DD-PBE0 gives low-density a-InGaZnO4 containing one V_O, ρ = 5.24 g cm⁻³ (EF at the CBM, referenced to ½O2) (remark: a learned potential made the glass; not checked against measurements) a standard deviation of the defect formation energy across sites (q = +2) of 0.66 eV and a standard deviation of the defect formation energy across sites (q = 0) of 0.44 eV.